{"compound": "NH3-promoted Si–C hydrolysis in water of Si(OSiH3)3-CH3 (a cluster model of low-k organosilicate glass)", "system": "3 further explicit waters, etchant at 1 mol/L, associative path", "method": "LC-ωPBE-D3(BJ)/SMD//B3LYP-D4", "remark": "this method missed its lab check", "free energy of the pre-reaction complex with respect to the isolated reactants at 25 °C [kJ/mol]": 32.1, "free energy of TS1 (Si–O formation with H transfer) relative to the isolated reactants at 25 °C [kJ/mol]": 66.4, "Gibbs energy of the addition intermediate at 25 °C measured from the isolated reactants [kJ/mol]": 58.5, "G_rel(TS2) at 25 °C (Si–C bond rupture and H transfer, separated reactants = 0) [kJ/mol]": 175.6, "G_rel of the product complex (25 °C, reference: infinitely separated reactants) [kJ/mol]": -71.7}